CuAu3(100) in I4/mmm, #139, slab thickness = 9.9 Å
functional: DFT (r2SCAN)
E_surf: 1.2 J/m2

CdVI4, neutral vanadium antisite on the I site (next to 1 Cd and 2 V) in a sheet, 36-atom supercell, referenced to the pure elements
functional: DFT (PBEsol)
remark: doubtful
formation energy E_f: 4.5 eV